Simulation summary

When 2H-WSe2 (P63/mmc) with Os on 4.17% of the W sites (6.7×10²⁰ cm⁻³) (bulk layered crystal, periodic array of neutral dopants, at the undoped r2SCAN+rVV10 lattice, site symmetry mm2, no spin-orbit coupling) is calculated with HSE06 on r²SCAN+rVV10 geometries (remark: not checked against measurements; other states lie between the host-like edges), the theoretical shift in bandgap energy from the undoped to the doped crystal (host-like band edges) is 0.047 eV and the theoretical E_LUMO − E_HOMO of the doped cell over the sampled k-points is 0.891 eV.

When cubic SrTiO3 (Pm-3m) doped with Si on 12.5% of the Ti sites (2.1×10²¹ cm⁻³) (periodic array of neutral dopants, at the undoped r2SCAN lattice, no spin-orbit coupling) is calculated with LAK on r²SCAN geometries (remark: the same calculation in HSE06 missed its lab check), the theoretical shift in bandgap energy from the undoped to the doped crystal (host-like band edges) is -0.077 eV.

We ran HSE06 on r²SCAN geometries on Zn2SnO4 (P4122) with 12.5% of the Sn sites occupied by Si (1.5×10²¹ cm⁻³) (periodic array of neutral dopants, at the undoped r2SCAN lattice, no spin-orbit coupling) (remark: this method missed its lab check; other states lie between the host-like edges) and found that its theoretical shift in bandgap energy from the undoped to the doped crystal (host-like band edges) is -0.012 eV.

We ran r²SCAN on CdTe (F-43m) with Cl on 6.25% of the Te sites (9.0×10²⁰ cm⁻³) (periodic array of neutral dopants, at the undoped r2SCAN+rVV10 lattice, no spin-orbit coupling) (remark: the same calculation in HSE06 missed its lab check) and found that its theoretical shift in bandgap energy from the undoped to the doped crystal (host-like band edges) is -0.143 eV.

When heavily bismuth-doped GaN (P63mc, 2.78% of the nitrogen replaced, 1.2×10²¹ dopant atoms/cm³) (periodic array of neutral dopants, at the undoped r2SCAN lattice, no spin-orbit coupling) is calculated with LAK on r²SCAN geometries (remark: the same calculation in HSE06 missed its lab check; other states lie between the host-like edges), the theoretical shift in bandgap energy from the undoped to the doped crystal (host-like band edges) is 0.149 eV.

We ran r²SCAN on the F-43m ZnTe host with bromine incorporated at 3.12% of the tellurium lattice positions (5.6×10²⁰ cm⁻³) (periodic array of neutral dopants, at the undoped r2SCAN+rVV10 lattice, no spin-orbit coupling) (remark: the same calculation in HSE06 missed its lab check) and found that its theoretical shift in bandgap energy from the undoped to the doped crystal (host-like band edges) is -0.140 eV.